Calculated properties

Ba2SrFeO6 (I4/m)
functional: DFT-r2SCAN
remark: doubtful
DOS near EF (about ±0.4 eV): 0.396 states/eV per atom
spin polarization near the Fermi level: -88.43 %
maximum local spin moment: 2.495 μB

Sr2Ni4Ga3Sn (C222), Pb substituting for Ga (4-fold site), 1 in 9
functional: optB86b-vdW
DOS near EF (about ±0.4 eV): 0.576 states/eV per atom